Q: What does r2SCANh give for ZnY2SiN4 in I-42m (on the lattice of ZnY2GeN4)?
A: The calculated E_gap is 1.69 eV.